{"formula": "CF adsorbate on non-crystalline Al2O3 with an areal density of 7.2 OH groups per nm²", "case": "0.90 intact molecules per nm²", "xc": "rev-vdW-DF2//r²SCAN+rVV10", "remark": "not checked against measurements; one small patch, and a learned potential made the glass; the surface is metastable, as it has a lower form; at best metastable, as a reacted form is lower in r2SCAN+rVV10; a bond of the surface opens", "adsorbate binding energy E_b (more negative = stronger binding) [eV]": -1.61}
{"formula": "Ru(N2)⁻(g) → Ru⁻(g) + N2(g)", "xc": "ωB97M-V//ωB97X-D3(BJ)", "remark": "not checked against measurements; unsure, as CCSD(T) disagrees; spin-contaminated; an atom's spin-orbit lowering may be too small", "D(0 K) [eV]": 0.33}
{"formula": "beta-Si3N4", "sg": "P63/m", "case": "interstitial C, in its lowest form at each charge", "xc": "HSE06", "remark": "not checked against measurements", "lowest principal value of the defect elastic dipole, q = -2, Fermi energy at the valence-band maximum (expansion positive) [eV]": -2.1, "elastic dipole tensor, middle principal component, q = -2, E_F at VBM, positive if the defect expands the lattice [eV]": 19.5, "largest elastic dipole eigenvalue at charge -2, Fermi energy at the valence-band maximum (positive if the lattice expands) [eV]": 21.0}
{"formula": "gaseous Mo(CO)2(PH3)", "case": "name: dicarbonyl(phosphine)molybdenum", "xc": "ωB97M-V//ωB97X-D3(BJ)", "ground-state multiplicity": 1}
{"formula": "GaAs", "sg": "No. 216", "case": "Sn substituting for Ga at an extrinsic stacking fault (ESF) on (111), defect charge of +1", "xc": "HSE06 on r²SCAN geometries (VASP)", "remark": "not checked against measurements; uncertain by about 0.005 eV from the potential step across the fault", "dopant segregation energy at the site closest to the fault plane, taken from the side of the polar fault with the lower dopant energy, negative values meaning segregation is favored [eV]": -0.011, "minimum segregation energy over sites near the planar fault, for the side of the polar fault on which the defect has the lower energy, negative if bound to the fault [eV]": -0.026}
{"formula": "HfZrO4", "sg": "Pc", "case": "W on Hf's site, net spin 1 μB at charge -3 and 0 μB at charge -4", "xc": "DD-r²SCAN", "remark": "the host also self-traps holes; such values missed their lab check", "E_em for hole capture at q = -4 (vertical, if radiative) [eV]": 4.63}
{"formula": "cleavage of adsorbed CH3CH2CH into adsorbed CH3CH2C and one H adatom on the Si-terminated (021) face of TiSi2 in the C49 structure (lattice constants ordered a < c < b)", "xc": "RPBE//rev-vdW-DF2", "remark": "not checked against measurements", "reaction energy with each species adsorbed separately [eV]": -0.17}
{"formula": "aqueous SiF3-OSi(OH)3 + HF reaction (Si–O cleavage, SiO2 cluster model)", "case": "1 M etchant, 3 more waters treated explicitly, associative channel", "xc": "PBE0-D3(BJ)/SMD//B3LYP-D4", "remark": "this method missed its lab check", "ΔG_TS4 relative to the sum of the isolated reactants (Si-O scission, T = 25 °C) [kJ mol⁻¹]": 20.1, "free energy of the product complex with respect to the isolated reactants at 25 °C [kJ mol⁻¹]": 8.1}
{"formula": "adsorbate-free Cu (111) facet", "case": "O atom (in C5CrO5; bonded to C; one of 5 alike) of reacted Cr(CO)6 (split into C5CrO5 (on Cu) and CO (on Cu)), surface concentration Γ = 1.14 nm⁻²", "xc": "r²SCAN ΔSCF on r²SCAN+rVV10 geometries", "remark": "not checked against measurements; other products may be lower", "O 1s core-electron binding energy shift (ΔCEBE) relative to O bound to C in an isolated Cr(CO)6 molecule once the adsorbate-free substrate's work function is added [eV]": -2.87, "initial-state component of the O 1s binding energy shift with respect to O bound to C in gaseous Cr(CO)6, vacuum-referenced by adding the adsorbate-free surface's work function [eV]": -0.38, "O 1s BE shift due to final-state effects, referenced to O bound to C in Cr(CO)6 vapor (WF of the adsorbate-free surface added to the BE) [eV]": -2.49}
{"formula": "Zr(NMe2)4 adsorbed on bare monoclinic HfO2(-111)", "case": "0.76 intact molecules per nm²", "xc": "r²SCAN+rVV10", "remark": "not checked against measurements", "adsorbate binding energy E_b (more negative = stronger binding) [eV]": -3.87}
{"formula": "densified non-crystalline SiO2", "case": "reaction Si-O + HF → Si-F + H-O of one molecule with one Si-O bond, for one 1.65 Å Si–O bond chosen for its low-energy transition state, attacked Si coordinated by 4 O, leaving O by 2 Si, Si–O–Si angle 123°", "xc": "r²SCAN on r²SCAN+rVV10 geometries", "remark": "barely checked against measurements; the glass is a bond-switching model; probably about 0.2 eV too low, to judge by coupled cluster on molecules", "transition-state energy relative to the gas-phase molecule and pristine glass [eV]": 0.40, "transition-state energy above the molecule's lowest state beside the bond [eV]": 0.57}
{"formula": "*AlCl3 → *AlCl2 + *Cl on Al3Ti(110) (Al-terminated)", "xc": "optB88-vdW//rev-vdW-DF2", "remark": "this method puts whole depositions too far uphill", "reaction energy with each species adsorbed separately [eV]": 0.22}
{"formula": "O-transfer channel of the gas-phase RhCl(CO)2 + N2O reaction leading to RhOCl(CO)2 + N2", "xc": "transition-state theory with Eckart tunneling on ωB97M-V//ωB97X-D3(BJ)", "remark": "this method missed its lab check on rates; needs a change of spin, so may be far slower", "high-pressure-limit log₁₀(reaction efficiency per collision) on the singlet PES at 100 °C": -19.3, "high-pressure-limit log₁₀(reaction efficiency per collision) on the singlet PES at 200 °C": -16.0, "high-pressure-limit log₁₀(reaction efficiency per collision) on the singlet PES at 300 °C": -13.9, "high-pressure-limit log₁₀(reaction efficiency per collision) on the singlet PES at 400 °C": -12.3}
{"formula": "TiN(100) (clean surface)", "case": "inhibitor layer of isopropanol (bound by iPrOH → C3H7O* + ½ H2), A = 1.78 nm² per cell", "xc": "rev-vdW-DF2//r²SCAN+rVV10", "remark": "r2SCAN+rVV10 missed its lab check on layers' densities and losses; its electronic state is in doubt", "reaction energy per added molecule from 3.4 to 3.9 per nm² [eV]": -1.37, "reaction energy per added molecule from 3.9 to 4.5 per nm² [eV]": -1.22, "reaction energy per added molecule from 4.5 to 5 per nm² [eV]": -0.90, "reaction energy per added molecule from 5 to 5.6 per nm² [eV]": 0.35}
{"formula": "SiO2/Si(001) system with nitrogen incorporation", "case": "model's 3 Si atoms bonded to two N and two O in the amorphous SiO2 in a stack", "xc": "PBEsol on HSE06 geometries", "remark": "atoms' shifts narrowly missed their lab check; one small model of the interface; the frozen core made Si's shifts 12% too large in test molecules; includes this model's interface dipole", "avg. initial-state Si 2p CLS vs. mean BE of interior Si [eV]": 1.62, "minimum initial-state ΔBE(Si 2p) vs. mean line in the Si interior [eV]": 1.43, "maximum initial-state Si 2p core-level shift relative to the mean line inside the Si [eV]": 1.89}
{"formula": "amorphous ternary oxide containing indium and zinc in a mole ratio of 1 to 5", "case": "O atom (bonded to 1 In and 3 Zn; 2.88 Å from the defect) at interstitial H (charge +1; as a hydroxyl; nearest metals Zn at 2.5 Å, Zn at 2.5 Å, Zn at 2.5 Å, Zn at 2.6 Å and Zn at 2.7 Å)", "xc": "r²SCAN", "remark": "not checked against measurements; a learned potential made the glass; without the cell's charged background, about 0.2 eV higher per unit of positive charge; with the core hole its sign may differ", "O 1s BE shift (initial state only) vs. mean O BE of the defect-free film [eV]": -0.29, "initial-state ΔBE(O 1s) vs. the same atom without the defect [eV]": 0.27}
{"formula": "the gas-phase reaction S(OEt)2 → SH(OEt) + MeCHO", "xc": "PBE0-D3(BJ)", "remark": "not checked against measurements", "ΔH_298K for the reaction [kJ mol⁻¹]": 22.5, "reaction entropy ΔS_r (298 K, 1 bar) [J/(mol K)]": 184}
{"formula": "cleavage of the Si–N bond in the silicon nitride model cluster Si(NH2)3-NH2 by aqueous HF2⁻ in the presence of NH4⁺", "case": "reactants plus 3 explicit H2O, preformed etchant complex conc. 1 M, associative mechanism", "xc": "ωB97M-V/SMD//B3LYP-D4", "remark": "this method missed its lab check", "reactant complex (RC) electronic energy relative to infinitely separated reactants [kJ mol⁻¹]": -65.7, "E_el(TS1, Si-F formation) − E_el(separated reactants) [kJ mol⁻¹]": -49.7, "ΔE_el (separated reactants → INT1 adduct) [kJ mol⁻¹]": -104.4, "electronic energy of the hydrogen-transfer transition state (TS2) referenced to the infinitely separated reactants [kJ mol⁻¹]": -83.5, "ΔE_el(separated reactants → adduct IM2) [kJ mol⁻¹]": -109.5, "relative electronic energy of TS3 (Si-N scission, separated reactants set to zero) [kJ mol⁻¹]": -56.9}
{"formula": "[WO(C3H4O3)(OH)2(H2O)](aq)", "case": "distorted octahedral, singlet, ligand bound by 1 alcohol O and 1 carboxyl O; ligand, in any protonation state: L-lactate", "xc": "B3LYP-D4/C-PCM with no outer waters", "highest normal-mode frequency (harmonic) [cm^-1]": 3823}
{"formula": "GeAsSe", "sg": "No. 52", "case": "point defect P_Se", "xc": "r²SCAN+rVV10 with HSE06 band edges", "remark": "this method missed its lab check", "maximum stable charge state [e]": 1, "lowest stable charge state q [e]": -1}
{"formula": "InP:Te (F-43m, N_Te = 3.1×10²⁰ cm⁻³, 1.56% of P sites)", "case": "periodically arranged neutral impurities, cell dimensions from r2SCAN+rVV10 for the undoped crystal, no spin-orbit interaction", "xc": "TASK on r²SCAN geometries", "remark": "the same calculation in HSE06 missed its lab check", "computed ΔE_g on doping (host-like band edges) [eV]": -0.003}
{"formula": "amorphous In-Zn oxide (In:Zn = 1:3)", "case": "O atom (neighbours Zn at 1.92 Å (which has 4 O), In at 2.09 Å (6 O), In at 2.15 Å (5 O)), defect-free, quenched sample 1, 1 eV broadening, energy scale calibrated to ZnO's measured peak", "xc": "LAK with a full core hole on r²SCAN geometries", "remark": "such values missed their lab check; a learned potential made the glass", "O K-edge XANES onset energy at σ = 0.25 Mb [eV]": 531.45, "center of mass of the O K-edge XAS spectrum between 528 and 548 eV [eV]": 538.29, "energy of the 1st of 3 peaks in the oxygen K-edge X-ray absorption spectrum [eV]": 533.2, "E_peak (O K-edge XAS, 2nd of 3 peaks) [eV]": 536.5, "O K-edge photoabsorption peak location (no. 3 of 3) [eV]": 538.6}
{"formula": "gas-phase reaction SiCl3(CH2CH2CH3) + Si(O)(OSiH3)3 → SiCl3(CH2CH2CH2) + Si(OH)(OSiH3)3", "case": "second reactant: a molecular model of a non-bridging oxygen, which is an Si-O radical; surface modeled: silica", "xc": "ωB97M-V//ωB97X-D3(BJ)", "remark": "not checked against measurements", "298 K activation enthalpy for the doublet channel measured from the separated-reactant asymptote [kJ mol⁻¹]": -22.0}
{"formula": "a-InGaZnO4", "case": "O atom (bonded to 2 In and 1 Ga; 2.77 Å from the defect) at an O vacancy holding one H (charge +1; as H on metal; the missing O was bonded to 3 In; nearest metals In at 2.0 Å, In at 2.1 Å, In at 2.3 Å, Zn at 3.1 Å and In at 3.1 Å)", "xc": "r²SCAN", "remark": "such values missed their lab check; a learned potential made the glass", "¹⁷O C_Q [MHz]": 4.95, "electric field gradient asymmetry parameter": 0.12}
{"formula": "SiC (4H polytype, (0001) surface, one H bound to each top Si)", "case": "reaction Si-H* + HfCl4 → Si-Cl* + HfHCl3, A = 0.98 nm² per cell", "xc": "r²SCAN+rVV10", "remark": "on the hexagonally stacked one of this polytype's two terraces; other bonds change too", "length of the new Si-Cl bond in the product [angstrom]": 2.07}
{"formula": "gas-phase dissociative electron attachment e⁻ + Ti(SiH3)(OMe)3 → Ti(SiH3)(OMe)2⁻ + OCH3", "xc": "ωB97M-V//ωB97X-D3(BJ)", "remark": "not checked against measurements", "thermochemical threshold E_th(0 K) [eV]": 3.26}
{"formula": "Co segregant at the Ta-terminated Mo(110)/WC-type TaN(0001) coincidence interface", "case": "area per solute 1.05 nm², supercell with 15:14 surface cells, rotation angle 0.4°, in-plane strains in TaN of 1.4% and -0.7%", "xc": "GGA-PBEsol", "remark": "not checked against measurements; an idealized interface, with no sites tried inside the TaN", "solute segregation energy to the lowest-energy site from a substitutional site in bulk Mo (negative if bound) [eV]": -0.40}
{"formula": "amorphous multicomponent oxide with In, Ga and Zn cations in a mole ratio of 4:2:3", "case": "O atom (bonded to 2 In and 2 Zn; 2.79 Å from the defect) at an O vacancy (charge 0; the missing O was bonded to 2 In and 2 Zn; nearest metals In at 1.7 Å, In at 2.2 Å, Zn at 2.2 Å, Zn at 2.6 Å and In at 3.4 Å)", "xc": "r²SCAN", "remark": "not checked against measurements; a learned potential made the glass; with the core hole its sign may differ", "O 1s BE shift (initial state only) vs. mean O BE of the defect-free film [eV]": 0.21, "initial-state ΔBE(O 1s) vs. the same atom without the defect [eV]": -0.05}
{"formula": "Ru", "sg": "P63/mmc", "case": "randomly placed interstitial H atoms, 3.1 per 100 lattice sites", "xc": "GGA-PBEsol", "root mean square deviation (RMSD) of atomic positions from the lattice sites [angstrom]": 0.02, "largest principal strain against the perfect crystal at equal volume (in any cell, uncertain by up to 2 points) [%]": 0.1, "average number of Ru neighbors per interstitial atom": 6}
{"formula": "neutral Cs atom interacting with a neutral Ir atom in vacuum", "case": "different orbitals for different spins, lowest state found", "xc": "scalar-relativistic r²SCAN", "expectation value of S² at a separation of 1.5 Å": 0.00, "expectation value of S² at a separation of 1.6 Å": 0.00, "expectation value of S² at a separation of 1.8 Å": 0.00, "expectation value of S² at a separation of 2 Å": 0.00, "expectation value of S² at a separation of 2.2 Å": 2.02, "expectation value of S² at a separation of 2.4 Å": 2.02}
{"formula": "Ta/1T-HfSe2 monolayer with one upper-face Se monovacancy (one Ta atom, no substrate)", "xc": "RPBE on r²SCAN+rVV10 geometries", "remark": "not checked against measurements; may not be converged", "energy barrier for penetration through the sheet from above, measured from the landing site [eV]": 1.35, "permeation barrier through the sheet from the lower side, relative to the adsorption site where the atom lands [eV]": 1.70}
{"formula": "fourth transition state in the aqueous cleavage of the Si-N bond of Si(NH2)2F-NHSiH3 (a cluster model of silicon nitride) by water", "case": "2 further explicit waters, in pure water, associative path; at this point: H transfer", "xc": "ωB97M-V/SMD//B3LYP-D4", "Wiberg bond index of the Si–N bond to the leaving group": 0.42, "charge of the central Si in Knizia's intrinsic atomic orbital scheme [e]": 1.81, "IAO-derived partial atomic charge on the N being displaced [e]": -0.94}